amorphous Al2O3 on an amorphous InGaZnO4 substrate, added F atom (bonded to 1 Al at 1.74 Å and 1 Ga at 1.93 Å with an angle of 112°; 1.0 Å into the amorphous Al2O3 from the interface) at an O vacancy with added 2 F (charge 0; 2.4 Å into the amorphous Al2O3 from the interface) in a stack; HSE (remark: one small model of the interface); net charge on F from ground-state IAO population analysis: -0.47 e